Relaxed structures from a DFT study of the gas-phase protolysis HfHF3 + H2 → HfH2F2 + HF

They can include metastable forms and fragments. Learned potentials proposed many of the starting structures.

The reactants' complex (3 F, 3 H and 1 Hf atoms, singlet), relaxed in ωB97X-D3(BJ):
7
pbc="F F F"
Hf -0.063 -0.663 -0.285
F 0.379 0.434 -1.776
F -1.743 -0.241 0.51
F 1.361 -0.826 0.967
H -0.279 -2.355 -0.985
H 0.541 1.838 0.687
H -0.195 1.812 0.882
